crystal & space group & case & method & remark & result \\
\hline
gas-phase dissociative ionization e⁻ + Mn(OH)(acac) → Mn(acac)⁺ + OH + 2 e⁻ & - & acac: acetylacetonato & B2GP-PLYP-D3(BJ)//ωB97X-D3(BJ) & not checked against measurements & thermochemical threshold energy at 0 K 10.56 eV \\
loss of one Cl atom from adsorbed SiClCH3 to the Co/Si-terminated CoSi2(110) surface, leaving SiCH3* and Cl* & - & - & harmonic transition-state theory on rev-vdW-DF2 & this method missed its lab check on barriers & log10 of the forward rate constant in s⁻¹ (200 °C) 10.1; log10 of the forward rate constant in s⁻¹ (300 °C) 10.6; log10 of the forward rate constant in s⁻¹ (400 °C) 10.9; log10 of the backward rate constant in s⁻¹ (300 °C, per site at unit coverages) 7.0 \\
bixbyite Y$_2$O$_3$ & - & Mn replacing Y, Y site with O coordination number 6 and average bond distance 2.28 Å, supercell moment 3 μB for charge +1, 4 μB for charge 0 & DD-r²SCAN & such values missed their lab check & relaxation energy (charge +1, from the geometry of charge 0) 1.50 eV; Huang Rhys factor (charge +1, from the geometry of charge 0) 33; effective phonon energy (charge +1, along the +1/0 configuration coordinate) 42 meV; relaxation energy (charge 0, from the geometry of charge +1) 1.72 eV; Huang Rhys factor (charge 0, from the geometry of charge +1) 48; effective phonon energy (charge 0, along the +1/0 configuration coordinate) 32 meV \\
polar Pca2₁ HfO2 with cation-site Gd and anion-site F fractions of 12.5% and 6.25% respectively & - & zero external stress, single Hf28Gd4O60F4 SQS cell, concerted ferroelectric switching by O migration across the cation layers via Pbcm & r²SCAN+rVV10 & - & mean travel of the anions relative to the cations 0.714 Å; effective charge of an anion over its travel -1.89 e \\
TaN & P-6m2, no. 187 & diffusion of interstitial S, stable site: S in place of N, N pushed out, fastest path inside the (001) plane, 1 bar partial pressure of both H2S and H2, dilute, no compound forming & r²SCAN + harmonic transition-state theory & not checked against measurements; the small cell strains the interstitial, raising its energy; the small cell strains the saddle, raising its energy; a lower path may have been missed & log10 of the permeability in atoms/(m s) (100 °C) -141.1; log10 of the permeability in atoms/(m s) (400 °C) -69.5; log10 of the permeability in atoms/(m s) (800 °C) -36.2 \\
CuAu-ordered GaAlAs2 & - & Ce substitutional on Ga (CeGa), alloy with an ordered atomic arrangement & HSE06 hybrid DFT & not checked against measurements & only stable charge 0.00 e \\
pre-reaction complex of the gas-phase ligand exchange MoF5 + AlH(CH3)2 → MoHF4 + Al(CH3)2F & - & multiplicity: doublet & PW6B95-D3(BJ)//ωB97X-D3(BJ) & not checked against measurements & enthalpy at 298 K relative to the separated reactants -137.1 kJ/mol \\
amorphous InZnO_x (In/Zn = 1/3) & - & O atom (bonded to 4 Zn; 3.24 Å from the defect) at an O vacancy with one H 2.2 Å away (charge -1; as H on metal; the missing O was bonded to 1 In and 3 Zn; the metals nearest to the vacant site are Zn at 1.6 Å, In at 1.9 Å, Zn at 2.1 Å, Zn at 2.2 Å and Zn at 3.2 Å) & LAK on r²SCAN geometries & such values missed their lab check; a learned potential made the glass; the structure isn't a minimum in HSE06; it may ionize in a larger cell; metals trap two of the electrons, and in HSE06 such forms are almost never as stable as charge +1 & quadrupole coupling C_Q of ¹⁷O -1.74 MHz \\
amorphous In-Zn oxide (In:Zn = 1:2) & - & O atom (neighbours Zn at 2.03 Å (which has 4 O), In at 2.09 Å (4 O), In at 2.11 Å (5 O); 2.53 Å from the defect) at an O vacancy holding one H (charge +1; as H on metal; the missing O was bonded to 2 In and 1 Zn; nearest metals Zn at 1.8 Å, In at 2.0 Å, In at 2.3 Å, In at 3.2 Å and Zn at 3.5 Å) & HSE06 on r²SCAN geometries & such values missed their lab check; a learned potential made the glass; the sign means little, as η is near 1 & quadrupole coupling C_Q of ¹⁷O -5.77 MHz; field-gradient asymmetry η 0.89 \\
gadolinium- and fluorine-doped TiO2 anatase (1 Gd in place of titanium and 1 F in place of oxygen in 16 formula units) & - & most favorable arrangement found, cell and ions relaxed, space group Pm, axes referred to ideal anatase, a ≤ b & DFT (PBEsol) & the same calculation in r2SCAN+rVV10 missed its lab check; functionals give different space groups; the cell is polar, so this may be a frozen ferroelectric's response & soft-mode frequency along a 239 cm-1; soft-mode frequency along b 230 cm-1; soft-mode frequency along c 269 cm-1; soft-mode share of the ionic permittivity along a 0.54; soft-mode share of the ionic permittivity along b 0.35; soft-mode share of the ionic permittivity along c 0.11 \\
InP (F-43m) with N on 6.25% of the P sites (1.2×10²¹ cm⁻³) & - & periodic array of neutral dopants, at the undoped r2SCAN+rVV10 lattice, no spin-orbit coupling & LAK on r²SCAN geometries & not checked against measurements & shift of the valence band edge on doping (aligned at the host's cores) -0.047 eV; spectral weight kept by the valence band edge 94 %; share of the valence band edge on N 3.0 %; shift of the conduction band edge on doping (aligned at the host's cores) -0.672 eV; spectral weight kept by the conduction band edge 74 %; share of the conduction band edge on N 6.0 % \\
HfZrO4 & Pc & La on Zr's site next to a vacancy of O, an ordered alloy, in its lowest form at each charge & DD-r²SCAN & not checked against measurements & relaxation volume (charge +1, Fermi level at the valence band top) 7.8 Å³; relaxation volume (charge +1, Fermi level at the conduction band bottom) 9.9 Å³; slope of the formation energy with tensile biaxial strain in the (001) plane (charge +1, Fermi level at the valence band top) -116 meV/%; slope of the formation energy with tensile strain under uniaxial stress along [100] (charge +1, Fermi level at the valence band top) -76 meV/% \\